First-principles data

r2SCAN meta-GGA run on NbV3Mn6 (P4/mmm) finished: largest atomic moment = 3.32 μB, magnetisation = 0.00 T, size of the spin polarisation at Fermi level = 0.00 %
r²SCAN+rVV10 run on RhGa₃P₂ (#194) finished: calculated band gap = 0.00 eV
r2SCAN meta-GGA run on YInW₂N₆ (#88) finished: volume = 13.1 Å³/atom
r2SCAN meta-GGA run on CrB₂ (#194) finished: density = 5.26 g/cm³, energy above competing phases = 11 meV/atom, cohesive energy = 5.63 eV/atom, states at Fermi level = 0.31 per eV per atom; vs measured: CrB2 (P6/mmm): density 5.22 g/cm³ (pycnometry)
r2SCAN meta-GGA run on Zr₃C₂Sb (#194) finished: density = 7.11 g/cm³, energy above competing phases = -13 meV/atom, cohesive energy = 6.76 eV/atom, states at Fermi level = 0.36 per eV per atom
r²SCAN+rVV10 run on Sc(AsF₆)F₂ (#12) finished: net magnetic moment = 0.00 μB/atom
r²SCAN+rVV10 run on FeGeS2 (C2/c) finished: net magnetic moment = 0.00 μB/atom
r2SCAN meta-GGA run on BeSiF₆ (#148) finished: formation energy = -3.33 eV/atom
r2SCAN meta-GGA run on ZrCoGe (P-62m) finished: bulk modulus = 150 GPa
r2SCAN meta-GGA run on La₄Mn₃AlSi₄B₁₂ (#21) finished: formation energy = -0.60 eV/atom
r²SCAN+rVV10 run on CuCF₆ (#12) finished: calculated least direct gap = 2.45 eV
r²SCAN+rVV10 run on Ag2Bi2O3 (I4/mmm) finished: volume = 18.1 Å³/atom